Simulation summary

r2SCAN meta-GGA run on Mo4Rh8Co3Ni (space group Cm) finished: formation energy per atom = -0.15 eV per atom
r²SCAN+D3(BJ) run on TaWV2C4 (space group C2/m) finished: formation energy per atom = -0.44 eV per atom
r²SCAN+rVV10 run on NiTlTe (space group C2/m) finished: formation energy per atom = -0.12 eV per atom
PET-OMat-S (machine-learned potential) run on Cs3NaS2 (space group P-4m2) finished: formation energy per atom = -0.94 eV per atom